IrAlO4 (Cmmm, no. 65); DFT (PBEsol); elastic Debye temperature θ_D: 599.6 K
MnFeAl2, (110)-cut slab, about 8 Å thick; BEEF-vdW; work function φ: 4.76 eV
TaMn2Ga (Fm-3m, no. 225), substitutional Ti on the Ta site, 1 in 8; DFT (PBEsol); density of states within about 0.4 eV of the Fermi energy: 0.757 states/eV per atom; spin polarization near the Fermi level: -75.74 %; net magnetic moment of the simulation cell (spin only): 16.71 Bohr magnetons; largest atomic spin magnetic moment: 1.276 Bohr magnetons
ScAuZnAl, (110)-cut slab, about 9 Å thick, with Cd for the outermost Zn; WC; work function φ: 3.92 eV